First-principles data

When SbTe2 in P-3m1 is calculated with r2SCAN+rVV10, the net spin moment is 0.00 μB/atom.
We ran r2SCAN meta-GGA on the interface between Ti3Sn and a-HfO2 (remark: a learned potential made the glass) and found that its metal work function after separation from the dielectric is 3.60 eV and its rigid work of separation is 2.54 J/m2.
We ran r2SCAN+rVV10 on Fe(110)/SrTl(110), lattice match 3 and found that its ideal work of separation (W_sep) is 2.27 J/m2, its shortest interatomic distance across the interface is 2.75 Å and its CPD is 1.80 eV.
When double perovskite YSr2SbO6 is calculated with r2SCAN meta-GGA, the volume per atom is 14.1 Å³/atom.
When the SrY2O4(101)/AlP(110) heterojunction is calculated with r2SCAN+rVV10 with HSE06 band edges, the valence band offset of SrY2O4 with respect to AlP is -1.60 eV and the conduction band offset of SrY2O4 with respect to AlP is 1.43 eV.
We ran r2SCAN+rVV10 with HSE06 band edges on a bilayer with ZrNCl on top of GeS and found that its conduction band offset of ZrNCl with respect to GeS is -1.43 eV.
When TiAlN2(110) [rock salt (100)]/InAs(110), lattice match 2 is calculated with r2SCAN+rVV10 (remark: this method failed a lab check: work of separation), the ideal work of separation (W_sep) is 0.846 J/m2.
When Sc2CdO4 in Pnma is calculated with a fit to the RPA's screening (on r2SCAN's bands), the range-separation parameter μ is 1.41 Å⁻¹.